Calculated properties

pristine TiN (100) facet, surface Ti atom (bonded to 5 N, and to Cl of the adsorbate; 0.1 Å below the adsorbate-free surface's top heavy atom; one of 2 alike) beside reacted SiH2Cl2 (split into ClH2Si (on Ti) and Cl (on Ti)), adsorbed at a surface density of 0.86 × 10¹⁴ per cm² | r2SCAN ΔSCF on r2SCAN+rVV10 geometries (remark: its lab check passed, but had no case like this; other products may be lower) | titanium 2p3/2 core-electron binding energy shift (ΔCEBE) from the same level in the substrate 0.24 eV | ΔBE_initial(Ti 2p3/2) vs. substrate peak 0.35 eV | Ti 2p3/2 core-level shift from the substrate line (final-state part only) -0.11 eV
F_O in low-density a-InGaZnO4 (4.75 g/cm³), E_F = E_C, with ½F2 and ½O2 as reference states | HISS (remark: a learned potential made the glass; not checked against measurements; some of its traps are shallow in r2SCAN, and may ionise in a larger cell) | site-to-site variation (standard deviation) of ΔH_f for the defect with charge -1 0.54 eV